Simulation summary

Q: What does r2SCAN give for the (100) surface of CoGeSb (P21/c)?
A: The work function Φ is 4.68 eV.